Simulation summary

Ca2MnAl3 [C2], (10-1)-oriented surface
functional: r2SCAN
surface energy: 1.06 J/m²

Ni2MnGeO6 [P-1]
functional: r2SCAN+U
net magnetic moment: 0.00 μB per atom

CoO(OH) [Pnma], (100)-oriented surface, spin-restricted
functional: r2SCAN+rVV10
surface energy: 1.70 J/m²

CaAu2Al [Pnma]
functional: r2SCAN
density: 9.36 g/cm³
energy above competing phases: 7 meV/atom
cohesive energy: 3.87 eV/atom
states at Fermi level: 0.32 per eV per atom